Computed values

When the reaction O-H* + Hf(MeCp)2Me(OMe) → O-Hf(MeCp)2Me* + MeOH (Hf(MeCp)2Me(OMe) = methoxo(methyl)bis(methylcyclopentadienyl)hafnium) at a full inhibitor layer of acetic acid (bound by AcOH + OH* → C2H3O2* + H2O; 3.4 per nm²) on amorphous SiO2 with 4.1 OH per nm² (1.45 nm² cell) is calculated with ωB97M-V//r2SCAN+rVV10 (remark: not checked against measurements; a spectator ligand has slipped on or left its metal; one patch of a glass that a learned potential made; the slab has a lower form), the reaction energy with the products still adsorbed, referenced to the separated reactants is 1.06 eV and the energy of the separated products relative to the separated reactants is 1.28 eV.

We ran rev-vdW-DF2 on the reaction CH3N(CH2)CH3* → N(CH3)2* + CH2* on Al-terminated θ-CuAl2(001) (remark: not checked against measurements) and found that its energy of reaction with all species adsorbed separately is -0.84 eV.